Simulation summary

Task: estimate the hybrid DFT (HSE06) result for a (101̄0) slab of IrMn₅ [P6̄2m] (15.1 Å thick film) (remark: doubtful: it includes the strain energy of another functional's geometry).
Answer: surface energy 2.92 J/m²